First-principles data

rigid-ion Morse (force field) gives rock-salt BaO ((001) biaxial strain, ε = -2.4%) an energy relative to the unstrained cell of 12.46 meV/atom and a mean in-plane stress, positive in tension of -4.278 GPa.